Simulation summary

- (010)-oriented ordered CsIn₀.₇₅Al₀.₂₅Te₂ surface [Cc, no. 9]: r2SCAN+rVV10 surface energy γ 0.38 J/m²
- PdRhTe2 [P-3m1], (01-12) surface: r²SCAN surface energy γ 0.49 J/m²
- cesium niobium oxide (CsNb₂O₄) [Pmmn, no. 59]: r²SCAN net spin moment 0.00 μB per atom
- iridium platinum silicide (IrPt₃Si₂) [Pmn2₁, no. 31]: r²SCAN volume 15.1 Å3/atom